Computed values

bare (110)-oriented InAs substrate, etch step *InBr2 + HBr(g) → *InBr2-Br + H (on 1 Br) (HBr splitting its H-Br bond; once the site has reacted with 2 HBr), cell area 1.57 nm² / r²SCAN+rVV10 (remark: the reference surface relaxed to a lower form; the saddle covers only a later part of the step; the site starts with other ligands than the equation's; charges from the smooth valence density) / Bader charge of the reacting As atom at the transition state -0.74 e / Bader charge of the reacting In atom at the transition state 1.11 e / Bader charge of the reacting Br atom at the transition state -0.33 e / Bader charge of the reacting H atom at the transition state 0.26 e